Calculated properties

Mn-Co-Pt-Ga compound MnCoPtGa, (110)-oriented film, thickness ~8 Å, Ni replacing the outermost Co atoms by SOGGA => net magnetic moment 1.1 μB/atom
dittmarite-type KH₂MnPO₅ (100), 8.5 Å thick film by PBEsol (remark: not the ground state) => net magnetic moment 0.5 μB/atom
Hf-Rh-Co-Ga compound HfRhCoGa [F-43m] by PBEsol => net magnetic moment 0.0 μB/atom
SrPbZnReO₆ [I-4] by WC => net magnetic moment 0.1 μB/atom
LaCrAs₂ (lanthanum chromium arsenide) [R-3m], (11-20) slab, 6.0 Å thick film by PBEsol => net magnetic moment 0.7 μB/atom
perovskite SmRhO₃ (001), 8.0 Å thick film by PBEsol => net magnetic moment 1.0 μB/atom
zinc-blende MnSe by LDA => net magnetic moment 2.4 μB/atom
Nb₂TiVO₈ (niobium titanium vanadium oxide) [Cmmm] by HSE06 => net magnetic moment 0.2 μB/atom
Ru-Ir-Co compound RuIr₂Co, (100)-oriented film, film thickness ca. 8 Å, Miller indices {110} in the underlying tetragonal lattice, Ni substitution at the outermost Ru positions by PBEsol (remark: doubtful) => net magnetic moment 0.0 μB/atom
Co-Pt-Ni compound Co₃Pt₄Ni [I4/mmm], (100) slab, 3.8 Å thick film by HSE06 => net magnetic moment 1.2 μB/atom
Ca2Ru3O8 [C2/m], (110) surface, 5.0 Å film by PBEsol => net magnetic moment 0.1 μB/atom
Zr5RuCo4 [P4/mmm], (110) surface, 9.0 Å film by HSE06 => net magnetic moment 0.3 μB/atom
MnAuSb (manganese gold antimonide) [F-43m] by LDA => net magnetic moment 1.5 μB/atom
Mn₈Co₄Si₃Ge [P-43m] by r²SCAN (remark: doubtful) => net magnetic moment 0.8 μB/atom
orthorhombic GdAlO₃ (100), 5.3 Å thick film by PBEsol+SOC => net magnetic moment 1.4 μB/atom
Mn-Co-Ni compound Mn₄Co₃Ni [I4/mmm], (100) slab, 8.0 Å thick film by r²SCAN => net magnetic moment 2.5 μB/atom
Sc-Hf-Rh-Co compound ScHfRhCo [F-43m], (110) slab, 11.2 Å thick film by HSE06 => net magnetic moment 0.2 μB/atom
MnAsSe, (001)-oriented film, ~8 Å thick, indexed on the ordered crystal's axes, outermost As replaced by Sb by PBEsol => net magnetic moment 0.6 μB/atom
Sr₂FeNbO₆ (strontium iron niobium oxide) [P2₁/c], (010) slab, 5.6 Å thick film by HISS (remark: not the ground state) => net magnetic moment 0.5 μB/atom
Sc-Ni compound ScNi₅ [Cmmm] by TASK => net magnetic moment 0.3 μB/atom
V-Sn compound VSn₂ [P6₄22], (11-20) slab, 11.3 Å thick film by HSE06 => net magnetic moment 0.7 μB/atom
V₂CoNi₂Si₄ (vanadium cobalt nickel silicide) [P3m1], (11-20) slab, 3.8 Å thick film by r²SCAN => net magnetic moment 0.6 μB/atom
Ti-Ga compound Ti₃Ga, (111)-oriented film, thickness ~9 Å, Au replacing the outermost Ga atoms by PBEsol => net magnetic moment 0.1 μB/atom
Zr-Fe-Co compound Zr₆FeCo₅ [Cmmm], (010) slab, 13.3 Å thick film by HISS => net magnetic moment 0.4 μB/atom